First-principles data

3C-SiC(001)-2x1, H-covered except at the site, reaction BH3(g) → BH2* + H* (dissociative adsorption) at the two atoms of one dimer (bare Si and bare Si), 1.52 nm² slab cell | RPBE//r2SCAN+rVV10 (remark: r2SCAN+rVV10 missed its lab check on barriers) | activation barrier (from the adsorbed state) 0.23 eV | transition-state energy (relative to the separated reactants) -1.13 eV | reverse barrier 1.66 eV
surface reaction Al(CH3)3Cl(ads) + NiCl(ads) → Al(CH3)2Cl(ads) + Ni(CH3)Cl(ads) on Al-terminated Ni2Al3(10-11) | r2SCAN+rVV10//rev-vdW-DF2 (remark: the same calculation in rev-vdW-DF2 missed its lab check; the barrier may be far too high, as the path may not begin at the reactant's lowest pose; only an estimate, as no saddle converged) | activation barrier from the separately adsorbed reactants 1.12 eV
Ge(100)-(2×1), with one H on each dimer atom, after replacing 1.6 H per nm² by Br, 1.28 nm² cell | r2SCAN+rVV10 | mean Bader charge (added Br bonded to 1 Ge) -0.48 e | mean Br-Ge bond length (added Br bonded to 1 Ge) 2.345 Å
gas-phase dissociative electron attachment e⁻ + Cu(OtBu) → Cu⁻ + OtBu | CCSD(T)//ωB97X-D3(BJ) (remark: not checked against measurements) | thermochemical threshold energy at 0 K 1.71 eV